First-principles data

| Compound | System | Theory | Force on Mo at 129.74 fs (positive back toward the surface) [eV/Å] | Force on Mo at 163.71 fs (positive back toward the surface) [eV/Å] | Force on Mo at 206.18 fs (positive back toward the surface) [eV/Å] | Force on Mo at 261.39 fs (positive back toward the surface) [eV/Å] | Force on Mo at 329.33 fs (positive back toward the surface) [eV/Å] |
|---|---|---|---|---|---|---|---|
| clean Mo(110) surface after addition of 4.8 S/nm² | recoil ejection of Mo from the surface, Mo launched straight out along the surface normal, E_recoil = 7.765 eV, 10×Mo-Mo + 1×Mo-S bonds, 1.83 Å under the highest atom, A = 0.84 nm², T = 0 K, one run | r2SCAN molecular dynamics | 1.16 | 0.90 | 0.55 | 0.30 | 0.14 |